Computed values

1. Si(001)-2x1 with a chemisorbed H layer, band of the Si-H stretch of SiH2 bonded to two Si (the lower in wavenumber of 2 such; one mode per cell) at the reacting site before the step H* + H* → H2(g) (with both atoms from the first of two neighbouring top atoms that aren't dimerised (SiH-H and GeH-H); each site atom also has an outer H), A_cell = 2.4 nm²: DFT (PBEsol) (remark: not checked against measurements) IR intensity per cell with the field normal to the surface 3.9 km/mol
2. α-cristobalite SiO2(101) with 4.9 single silanols per nm², band of the bend of OH bonded to Si (one mode per cell) at the reacting site after the step O-H* + InMe3 → O-InMe2* + CH4, 1.6 nm² cell: r2SCAN+rVV10 (remark: not checked against measurements; the product may have lower forms) IR intensity per cell with the field normal to the surface 42 km/mol